Simulation summary

formula & case & functional & remark & result \\
\hline
monoclinic zirconia & K interstitial & r²SCAN with HSE06 band edges & a lower state may be missing; a further charge may be stable & q$_{max}$ (stable charge states) 1 e; lowest stable charge state 0.00 e \\
amorphous InGaZnO$_{4}$ quenched at 270 K/ps & Ga atom (bonded to 4 O; 3.81 Å from the defect) at interstitial H (charge -1; as H on metal; nearest metals Zn at 1.7 Å, In at 1.9 Å, Ga at 2.9 Å, In at 3.1 Å and Ga at 3.5 Å) & LAK on r²SCAN geometries & such values missed their lab check; a learned potential made the glass; usually not the lowest form at this charge; includes a lasting rearrangement of the glass & ⁷¹Ga quadrupole coupling constant (C_Q) -17.8 MHz \\
the gas-phase dissociative electron attachment e⁻ + NbMe5 → NbMe4 + CH3⁻ & - & r²SCAN-D4//ωB97X-D3(BJ) & not checked against measurements & 0 K thermochemical threshold energy 1.97 eV \\
an O vacancy with added F near the interface of amorphous Al2O3 on amorphous InGaZn4O7 & 1.0 Å into the amorphous InGaZn4O7 from interface 1 & r2SCAN meta-GGA & one site in one model; a lower structure may be missing; not checked against measurements & fluorine binding energy (positive when bound, relative to the free atom) for E$_{F}$ at the top of the valence band of amorphous InGaZn$_{4}$O$_{7}$ 4.25 eV; E$_{bind}$ of F (isolated-atom reference, positive = stable against loss of the atom), E$_{F}$ at mid-gap of amorphous InGaZn$_{4}$O$_{7}$ 4.91 eV; binding energy of F relative to a free F atom (positive if bound), Fermi level at the CBM of amorphous InGaZn$_{4}$O$_{7}$ 5.57 eV \\
intermediate in the aqueous cleavage of the Sc-O bond of ScF2(H2O)-OSc(OH)2(H2O) (a cluster model of Sc2O3) by HF with H3O⁺ & 3 further explicit waters, etchant at 1 mol/L, its parts already together, a path on which the metal first binds the new group; at this point: with the bond whole and a new group other than water on the metal & ωB97M-V/SMD//B3LYP-D4 & - & bond order (Wiberg) of the Sc–O linkage to the departing fragment 0.47; partial charge on the central Sc from IAO population analysis 1.43 e; q$_{IAO}$(leaving O) -0.81 e \\
third intermediate in the aqueous cleavage of the Si-O bond of Si(OH)3-OSiH3 (a cluster model of SiO2) by water (helped by H3PO4) & 3 further explicit waters, etchant at 1 mol/L, associative path; at this point: adduct & B3LYP-D4/C-PCM & - & Si-O bond distance (bond to the leaving group) 1.972 Å \\
w-aluminum nitride & N-on-Al antisite defect, charge -2, spin 1, about Cs symmetry, nucleus: N with 3 Al at 1.79 to 1.80 Å, 2.76 Å from the atom with the most spin, mean of 2 alike & HSE06 hybrid DFT & - & atomic p spin population ρ$_{p}$ (PAW sphere) 0.036 electrons \\
B1-phase AlN with Ge occupying 18.8% of the cation sites and 6.25% of the cation sites vacant for charge compensation & zero stress, one Al$_{36}$Ge$_{9}$N$_{48}$ special quasirandom structure (SQS) & r²SCAN+rVV10 & - & ECN(Al) 5.9; average bond length of Al 2.021 Å; ECN(Ge) 5.7; average bond length of Ge 1.987 Å; ECN(N) 5.5; average bond length of N 2.015 Å \\